Computed values

* (001)-oriented alpha-gadolinium sesquisulfide surface, 22.6 Å thick layer: GGA-PBEsol magnetic moment 2.8 μ_B/atom